DFT results

1. BaSO4 (I41/amd): PET-OMAD-S (machine-learned potential) softest optical mode frequency at q = 0 (negative if unstable) 68.23 cm^-1
2. HfTaIr4Zn2 (#123): PET-OMat-S (machine-learned potential) softest optical mode frequency at q = 0 (negative if unstable) 84.55 cm^-1
3. Cd2ZnSe3 (#156): DFT-HSE06 softest optical mode frequency at q = 0 (negative if unstable) 33.98 cm^-1
4. Y2Sc2AlN5 (#160), -2% uniaxial deformation along [1-100]: DFT-HSE06 softest optical mode frequency at q = 0 (negative if unstable) 104.2 cm^-1